Simulation summary

Formula, Case, Theory, r(Ir···N) of the scissile bond in the transition structure [Å], "Rigid-slab imaginary frequency at the first-order saddle point, given as a positive number [1/cm]", Transition-state net Bader charge of the adsorbate [e], ΔZPE‡ (forward) [eV]
reaction Ir(Me-amd)(CO)2* → Ir(CO)2* + Me-amd* on Al/Ir-terminated IrAl(110), "Me-amd: N,N'-dimethylacetamidinate", rev-vdW-DF2, 2.62, 81, -1.17, -0.01
reaction Ir(Me-amd)* → Ir* + Me-amd* on Si-terminated IrSi(011) (axes b < a < c), "Me-amd: N,N'-dimethylacetamidinate", rev-vdW-DF2, 3.33, 73, -1.50, -0.02